Calculated properties

Q: What does PBEsol ΔSCF on r²SCAN+rVV10 geometries give for an O atom (bonded to C and Hf; one of 4 alike) of intact adsorbed Hf(OEt)4 on amorphous SiO2 bearing 4.1 OH groups per square nanometer (adsorption density 0.34 nm⁻²) (remark: not checked against measurements; one small patch, and a learned potential made the glass; the surface is metastable, as it has a lower form; at best metastable, as a reacted form is lower)?
A: The core-level O 1s binding-energy shift (relative to O bonded to C and Hf in gaseous Hf(OEt)4, a mean over 4 such atoms) is 0.11 eV.

Q: What does HSE06 ΔSCF on r²SCAN+rVV10 geometries give for an O atom (bonded to H and C, and to Hf of the surface; donating an H bond to Cl) of intact adsorbed MeOH on chlorinated monoclinic HfO2(-111), with 2.3 terminal Cl and 6.9 bridging Cl per nm² (coverage 0.76 per nm²) (remark: not checked against measurements)?
A: The core-level O 1s binding-energy shift (relative to O bonded to H and C in gaseous MeOH) is -0.15 eV.